Task: estimate the PBEsol on HSE06 geometries result for a Si dopant on a Ga site adjacent to a Ga vacancy in gallium arsenide (GaAs) (0 charge state, S = 1, near-C1 symmetry) (remark: the ground state is unsure).
Answer: net spin on all the As atoms 1.67 electrons, net spin on all the Ga atoms 0.32 electrons and net spin on all the Si atoms 0.01 electrons